Calculations on a Zn interstitial defect in melt-quenched amorphous Si33.33O66.67 (site-averaged) with DFT-r2SCAN (remark: the same calculation in HSE06 failed its lab check; a learned potential made the glass) yield a (2+/+) defect level above the top of the valence band of 1.96 eV and a (+/0) defect level above the top of the valence band of 2.60 eV.